First-principles data

a-InGaZnO4 (low density, 5.24 g/cc), Ga atom (bonded to 4 O; 3.97 Å from the defect) at an O vacancy (charge 0; the missing O was bonded to 1 Ga and 3 Zn; nearest metals Ga at 1.6 Å, Zn at 1.7 Å, Zn at 2.5 Å, Zn at 2.6 Å and Zn at 3.7 Å) / r2SCAN (remark: such values missed their lab check; a learned potential made the glass) / quadrupole coupling C_Q of ⁷¹Ga: -12.0 MHz / field-gradient asymmetry η: 0.66
amorphous-state AlF3, reaction Al* + 3 F* + 3 HBr(g) → Al vacancy + AlBr3(g) + 3 HF(g) at a top Al atom (originally bonded to 5 F), 1.39 nm² cell / rev-vdW-DF2//r2SCAN+rVV10 (remark: r2SCAN+rVV10 missed its lab check on which materials etch; one site of one small amorphous model) / overall reaction energy per atom removed: 4.42 eV